First-principles data

When TaAu in P4/mmm (face: (0 0 1)) is calculated with r²SCAN, the E_surf of the energetically most favourable (001) termination is 0.65 J m⁻² and the (001) work function for the energetically most favorable termination is 4.95 eV.